Computed values

## Ba2PtSi (space group R3m)
r2SCAN+rVV10 results
layer spacing in the crystal: 8.92 Å
shortest contact between layers: 5.21 Å

## Ba4PtAg (space group C2/c)
r2SCAN+rVV10 results
layer spacing in the crystal: 9.13 Å
shortest contact between layers: 4.55 Å

## Ag3Sb2F18 (space group P21/c)
r2SCAN+rVV10 results
layer spacing in the crystal: 7.48 Å
shortest contact between layers: 2.70 Å

## Sr4Pd (space group I4/mmm)
r2SCAN+rVV10 results
layer spacing in the crystal: 6.14 Å
shortest contact between layers: 4.30 Å

## gold(II) fluoride (AuF2) (space group Cmce)
r2SCAN+rVV10 results
layer spacing in the crystal: 2.96 Å
shortest contact between layers: 2.91 Å

## Nb3SI6Br (space group P3m1)
r2SCAN+rVV10 results
layer spacing in the crystal: 6.79 Å
shortest contact between layers: 3.92 Å

## AlHS (space group Pnnm)
r2SCAN+rVV10 results
layer spacing in the crystal: 5.84 Å
shortest contact between layers: 2.69 Å

## ordered NiTe1.5Se0.5 (space group C2/m)
r2SCAN+rVV10 results
layer spacing in the crystal: 5.23 Å
shortest contact between layers: 3.37 Å

## AuNb2S6 (space group C2/m)
r2SCAN+rVV10 results
layer spacing in the crystal: 5.88 Å
shortest contact between layers: 3.42 Å

## UTe2Cl2 (space group C2/m)
r2SCAN+rVV10 results
layer spacing in the crystal: 6.64 Å
shortest contact between layers: 3.34 Å

## In(SeH)Se (space group Pc)
r2SCAN+rVV10 results
layer spacing in the crystal: 6.87 Å
shortest contact between layers: 3.35 Å

## tin ditelluride (SnTe2) (space group P-3m1)
r2SCAN+rVV10 results
layer spacing in the crystal: 6.51 Å
shortest contact between layers: 3.86 Å